DFT results

## MoW3Co2Ni8Cu2 in I4/mmm
PET-OMat-S (machine-learned potential) results
formation energy: 0.19 eV per atom

## PbCd3Se4 in #8
DFT-PBEsol results
formation energy: -0.48 eV per atom

## NbRh in #10
PET-OMAD-S (machine-learned potential) results
formation energy: -0.41 eV per atom

## CaScMg4Cu4 in #2
DFT-HSE06 results
formation energy: -0.06 eV per atom

## Hf3TiS2Se4Te2 in #8
rev-vdW-DF2 results
formation energy: -1.24 eV per atom

## CuZn2P2O8 in #2
BEEF-vdW results
remark: doubtful: it includes the strain energy of another functional's geometry
formation energy: -1.81 eV per atom

## Zr3InC in #12
DFT-HSE06 results
remark: doubtful: it includes the strain energy of another functional's geometry
formation energy: -0.63 eV per atom

## TaSnSe4 in #12
rVV10 results
formation energy: -0.51 eV per atom

## CdHgZn2S3Se in #8
MACE-MPA-0 (machine-learned potential) results
formation energy: -0.58 eV per atom

## In3GaAl2AsP5 in Cm
DFT-r2SCAN results
formation energy: -0.49 eV per atom

## YGaSc4Al4N10 in #5
DFT (LDA) results
remark: doubtful: it includes the strain energy of another functional's geometry
formation energy: -1.93 eV per atom

## HfTa4Nb5 in #123
r²SCAN+SOC results
remark: doubtful: it includes the strain energy of another functional's geometry
formation energy: 0.03 eV per atom

## Hf3TaFe4 in #123
r²SCAN+rVV10 results
remark: doubtful: it includes the strain energy of another functional's geometry
formation energy: -0.11 eV per atom

## Si4CSn2Ge in #8
DFT-HSE06 results
formation energy: 0.48 eV per atom

## Na4Y2ScInSe8 in #12
DFT (LDA) results
remark: doubtful: it includes the strain energy of another functional's geometry
formation energy: -1.52 eV per atom

## MgCd3Te2Se2 in Cmm2
DFT-HSE06 results
formation energy: -0.79 eV per atom

## CoNi3Si4 in #26
DFT-PBEsol results
formation energy: -0.61 eV per atom

## PdHg in #198
DFT-PBEsol results
formation energy: -0.16 eV per atom
measured: PdHg (P4/mmm): formation enthalpy -11.3 kcal/mol

## WMoS2Te2 in #10
r²SCAN+D3(BJ) results
formation energy: -0.54 eV per atom

## In2TaNbO8 in #3
SevenNet-0 (machine-learned potential) results
formation energy: -2.30 eV per atom

## Cr2CoB2 in #127
r²SCAN+rVV10 results
remark: doubtful: it includes the strain energy of another functional's geometry
formation energy: -0.33 eV per atom

## Y3Bi2S in #164
r²SCAN+SOC results
remark: doubtful: it includes the strain energy of another functional's geometry
formation energy: -1.45 eV per atom

## LiAuHg4In2S8 in #6
r²SCAN+D3(BJ)+SOC results
remark: doubtful: it includes the strain energy of another functional's geometry
formation energy: -0.56 eV per atom

## InAl5P2Sb4 in #8
DFT-HSE06 results
formation energy: -0.33 eV per atom